Computed values

Formula & Symmetry & Theory & Remark & Heat of formation [eV atom⁻¹] \\
\hline
Rb3YBr6 & R-3 & PET-MAD-S 1.6 (machine-learned potential) & - & -2.2 \\
rhombohedral Ge₅SSe₂Te₂ & R3m & DFT (r2SCAN) & - & -0.1 \\
Zn4HgSeTe4 & I-4 & DFT (PBEsol) & - & -0.4 \\
orthorhombic SnAgY₂ & Amm2 & hybrid DFT (HSE06) & - & -0.6 \\
Sc2Ga & I4/mmm & DFT-LDA & - & -0.5 \\
Zr3SeTe5 & P3m1 & DFT-LDA & doubtful: it includes the strain energy of another functional's geometry & -0.9 \\
tetragonal GaRh₂CaSi & I4mm & optB88-vdW & - & -0.8 \\
orthorhombic ZnCa₃O₄ & Cmmm & DFT (r2SCAN) & - & -2.8 \\
BeOsSn & I4mm & hybrid DFT (HSE06) & - & -0.1 \\
monoclinic Al₂ZnGeN₄ & Pm & PET-MAD-S 1.6 (machine-learned potential) & - & -1.0 \\
triclinic Bi₆Sn₄AuAg & P1 & r2SCAN+rVV10 & - & 0.2 \\
rhombohedral Ga₃Zn₃Mo & R3̄m & PET-MAD-S 1.6 (machine-learned potential) & - & -0.1 \\
tetragonal YbNa₂Cl₄ & I4/mmm & DFT (r2SCAN) & - & -2.2 \\
tetragonal Al₄Sr & I4/mmm & DFT (PBEsol) & - & -0.2 \\
Y2IrNiB2N2 & P-4m2 & DFT (r2SCAN) & - & -1.3 \\
rhombohedral Sn₂PtBa & R3̄m & MACE-MPA-0 (machine-learned potential) & - & -0.7 \\
monoclinic AuNb₂Ta₂ & C2/m & DFT (PBEsol) & - & 0.0 \\
tetragonal AgPt₄ & I4/m & r2SCAN+D3(BJ) & - & 0.0 \\
orthorhombic CuSiS₃ & Pmma & rVV10 & - & -0.5 \\
tetragonal PdNb₂ & P4/nmm & DFT (r2SCAN) & - & -0.2 \\
monoclinic ordered Ga₀.₈Al₀.₂ & C2/m & DFT (PBEsol) & - & 0.0 \\
monoclinic Ti₂NbHfN₂ & Pm & r2SCAN+SOC & - & -1.3 \\
tetragonal AuNi₅ & P4/mmm & DFT (r2SCAN) & - & 0.1 \\
hexagonal Ba₂Ag₂AsBi & P6̄m2 & r2SCAN+SOC & - & -0.8 \\
trigonal Ga₂In₄P₅As & P3m1 & PBEsol+D3 & - & -0.2 \\
GeHfO3 & P21/m & DFT-LDA & doubtful: it includes the strain energy of another functional's geometry & -2.9 \\
tetragonal CuYOTe & P4/nmm & DFT (r2SCAN) & - & -2.1 \\
trigonal Bi₂Sn₂Te₅ & P3̄m1 & DFT (PBEsol) & doubtful: it includes the strain energy of another functional's geometry & -0.3 \\
tetragonal AlZn₂MgCa & I4̄m2 & hybrid DFT (HSE06) & doubtful: it includes the strain energy of another functional's geometry & -0.2 \\
rhombohedral ordered Cd₀.₆Hg₀.₄Te & R3m & PBEsol+D3(BJ) & - & -0.2 \\
tetragonal Ga₂NaLiS₄ & I4̄ & WC & - & -1.0 \\
trigonal ordered AlAs₀.₂₅Sb₀.₇₅ & P3m1 & hybrid DFT (HSE06) & doubtful: it includes the strain energy of another functional's geometry & -0.3 \\